Simulation summary

Fr₃WF₇ [P4/mbm, tetragonal] by r2SCAN+U => nearest neighbours (W–F) 1.96 Å, nearest neighbours (Fr–F) 3.04 Å
Pd₂IrTe₆ [C2/m, monoclinic] by r2SCAN+rVV10 => interband ε2 (0.5 eV) 31, interband ε2 (0.75 eV) 27, interband ε2 (1 eV) 24, interband ε2 (1.25 eV) 27, interband ε2 (1.5 eV) 26, interband ε2 (2 eV) 16